Simulation summary

BiRaO2Br [Cmcm, No. 63] was studied in r2SCAN+rVV10, where its cell volume per atom equals 24 Å³/atom.
Within r2SCAN, K2SCl6 [Fm-3m, No. 225] is found to have a cell volume per atom of 26 Å³/atom.